Computed values

Pd on Si's site in 4H-SiC (P63mc) (4H polytype, charge -2, spin 1, on the hexagonal site of Si, about C3v symmetry, nucleus: C with 4 Si at 1.87 to 1.91 Å, 4.8 Å from the atom with the most spin, mean of 3 alike) was studied in r2SCAN on HSE06 geometries (remark: the ground state is unsure), where its net spin on the atom (in its Voronoi cell) equals 0.010 electrons.

Within r2SCAN on HSE06 geometries, the (Si_Hf–Ta_Hf) defect complex in polar orthorhombic hafnium oxide (Pca21) (charge -2, spin 1/2, about C1 symmetry, nucleus: Hf with 7 O at 2.01 to 2.38 Å, 3.36 Å from the atom with the most spin) (remark: the electron may be partly the host's own) is found to have a net spin on the atom (in its Voronoi cell) of 0.006 electrons.